{"formula": "Mo(110)-(2×1)-O (θ = 1/2, 3-fold hollow sites)", "case": "surface Mo atom (bonded to H, O and 10 Mo; 1.1 Å below the adsorbate-free surface's top heavy atom) beside intact adsorbed SiHMe3, θ = 0.89 nm⁻²", "xc": "RPBE ΔSCF on r²SCAN+rVV10 geometries", "remark": "its lab check passed, but had no case like this; at best metastable, as a reacted form is lower", "core-level Mo 3d5/2 binding energy (from the Fermi level, calibrated to one measured line) [eV]": 228.04, "core-level Mo 3d5/2 binding-energy shift (relative to the substrate's own line) [eV]": 0.14}